First-principles data

Within r2SCAN on r2SCAN+rVV10 geometries, a substrate-free Hf0.5Zr0.5O2 film with a thickness of 6 cation layers, cut parallel to the (100) plane of the polar Pca21 crystal (polarization along c, alternating Hf and Zr planes, 1 O per 26 Å² cell on each surface replaced by 2 F each) (remark: not checked against measurements; the bare film is only metastable) is found to have a reaction energy relative to the bare film per O replaced by 2 F, consuming HF and releasing H2O (negative if favorable) of -2.664 eV.
Within LDA on r2SCAN+rVV10 geometries, a substrate-free ZrO2 film with a thickness of 6 cation layers, cut parallel to the (010) plane of the polar Pca21 crystal (polar axis ∥ c, surface O-to-F exchange (2 F per O) at a coverage of 2 exchanged O per 27 Å² on each face) (remark: not checked against measurements; the bare film is only metastable; it may have no barrier to the lower form; only metastable) is found to have a reaction energy relative to the bare film per O replaced by 2 F, consuming HF and releasing H2O (negative if favorable) of -2.496 eV.